Simulation summary

| Compound | Space group | Method | Energy of formation [eV/atom] |
|---|---|---|---|
| monoclinic La2SnO2S3 | C2/m, no. 12 | GGA-PBE | -2.1 |